the CHC/Ru(10-11) adsorption system was studied in rev-vdW-DF2, where its shortest interfacial C–Ru bond, adsorbate C to surface Ru equals 2.12 Å, its C-C bond length of the adsorbed species equals 1.39 Å and its d_C–H of the adsorbed species equals 1.09 Å.